DFT results

Calculations on the (100) facet of strontium palladium ruthenium germanide SrPdRuGe2 (space group I-4m2) (6.3 Å thick) with HSE06 (remark: doubtful: it includes the strain energy of another functional's geometry) yield a surface energy of 1.33 J/m².

Calculations on the (010) Sn2BiSbTe5 surface (space group Cm) (9.3 Å thick) with rSCAN (remark: doubtful: it includes the strain energy of another functional's geometry) yield a surface energy of 0.22 J/m².

With HSE06, we obtain for the (10-10) facet of IrCu3 intermetallic (space group P6_3/mmc) (4.5 Å thick) (remark: doubtful: it includes the strain energy of another functional's geometry) a surface energy of 1.39 J/m².

With PBEsol, we obtain for the (100) surface of PrCo2Si2 (space group I4/mmm) (3.9 Å film) a surface energy of 2.01 J/m².

Calculations on the (100) surface of Zn3SSe2 (space group I-4m2) (3.9 Å film) with HISS+SOC (remark: doubtful: it includes the strain energy of another functional's geometry) yield a surface energy of 0.34 J/m².

With SevenNet-l3i5 (machine-learned potential), we obtain for the (001) surface of Pt2GeSn (space group Pmmn) (13.7 Å film) a surface energy of 0.57 J/m².

With r²SCAN, we obtain for the (11-20) surface of KOsF6 (space group R-3) (3.8 Å film) a surface energy of 0.13 J/m².

With r²SCAN, we obtain for the (100) Hg2ZnSTe2 surface (space group I-4m2) (4.3 Å thick) a surface energy of 0.17 J/m².

With HISS, we obtain for the (010) facet of rubidium lutetium fluoride Rb3LuF6 (space group C2/m) (6.6 Å thick) (remark: doubtful: it includes the strain energy of another functional's geometry) a surface energy of 0.24 J/m².

With mBEEF, we obtain for the (101) facet of Mg3AuAg2 intermetallic (space group P4/mmm) (9.3 Å thick) (remark: doubtful: it includes the strain energy of another functional's geometry) a surface energy of 1.10 J/m².

Calculations on the (100) ordered Mg0.2Cd0.8Se surface (space group I-4) (9.6 Å thick) with LDA (remark: doubtful: it includes the strain energy of another functional's geometry) yield a surface energy of 0.81 J/m².

Calculations on the (110) facet of CaMgAgGa intermetallic (space group F-43m) (4.9 Å thick) with HSEsol (remark: doubtful: it includes the strain energy of another functional's geometry) yield a surface energy of 0.68 J/m².

Calculations on the (110) facet of lanthanum cobalt carbide LaCoC2 (space group Amm2) (11.8 Å thick) with LDA (remark: doubtful: it includes the strain energy of another functional's geometry) yield a surface energy of 1.51 J/m².

With r2SCAN+D4, we obtain for the (001) surface of Sr3SiO (space group Pnma) (3.5 Å film) a surface energy of 0.76 J/m².

Calculations on the (110) facet of indium selenide In3Se4 (space group C2/m) (7.6 Å thick) with HSE06 (remark: doubtful: it includes the strain energy of another functional's geometry) yield a surface energy of 0.16 J/m².

Calculations on the (100) facet of strontium platinum silicide Sr2Pt4Si3 (space group I-4m2) (6.2 Å thick) with r²SCAN yield a surface energy of 1.16 J/m².

With AM05, we obtain for the (110) facet of TiCoNiCu intermetallic (space group P4mm) (4.2 Å thick) (remark: doubtful: it includes the strain energy of another functional's geometry) a surface energy of 2.30 J/m².

Calculations on the (010) facet of hafnium molybdenum silicide Hf2Mo3Si4 (space group P2_1/c) (6.7 Å thick) with r²SCAN yield a surface energy of 2.38 J/m².

Calculations on the (10-10) surface of CaCu2Si (space group R-3m) (3.5 Å film) with PBEsol yield a surface energy of 1.40 J/m².

With LDA, we obtain for the (100) facet of palladium gold tin antimonide PdAuSn6Sb2 (space group C2) (17.4 Å thick) (remark: doubtful: it includes the strain energy of another functional's geometry) a surface energy of 0.50 J/m².

Calculations on the (100) Cu2SiSSe2 surface (space group Cmc2_1) (17.0 Å thick) with HSE06 yield a surface energy of 0.10 J/m².

With r²SCAN, we obtain for the (11-20) facet of lanthanum gallium aluminum germanide La2GaAl2Ge (space group P-6m2) (4.3 Å thick) a surface energy of 1.21 J/m².

Calculations on the (010) facet of cadmium mercury zinc sulfide Cd2HgZn2S5 (space group Cm) (4.0 Å thick) with PBEsol yield a surface energy of 0.33 J/m².

With sX-LDA, we obtain for the (11-20) BaSrBiAt surface (space group R3m) (10.0 Å thick) (remark: doubtful: it includes the strain energy of another functional's geometry) a surface energy of 0.51 J/m².

Calculations on the (110) facet of Sc4ZrPd5 intermetallic (space group P4/mmm) (9.1 Å thick) with MACE-MPA-0 (machine-learned potential) yield a surface energy of 1.08 J/m².

With PET-MAD-S 1.6 (machine-learned potential), we obtain for the (100) surface of KLi2F3 (space group I4/mmm) (7.5 Å film) a surface energy of 0.53 J/m².

Calculations on the (010) facet of Sr2PtZn intermetallic (space group Amm2) (8.9 Å thick) with PBEsol yield a surface energy of 0.66 J/m².

Calculations on the (100) facet of Ga2Sn2Bi intermetallic (space group P4/mbm) (4.3 Å thick) with r2SCAN+SOC (remark: doubtful: it includes the strain energy of another functional's geometry) yield a surface energy of 0.34 J/m².

With r²SCAN, we obtain for the (100) facet of copper iridium sulfide CuIrS2 (space group P2/m) (5.9 Å thick) a surface energy of 1.04 J/m².

Calculations on the (10-11) facet of zirconium iron germanide ZrFe6Ge6 (space group P6/mmm) (11.3 Å thick) with PET-OMat-S (machine-learned potential) (remark: not the ground state) yield a surface energy of 1.34 J/m².

With HISS, we obtain for the (101) surface of Sc3Pt2In (space group P4/mmm) (6.3 Å film) (remark: doubtful: it includes the strain energy of another functional's geometry) a surface energy of 1.56 J/m².

Calculations on the (010) facet of cadmium tin oxide CdSnO3 (space group P2_1/m) (11.4 Å thick) with LDA (remark: doubtful: it includes the strain energy of another functional's geometry) yield a surface energy of 1.32 J/m².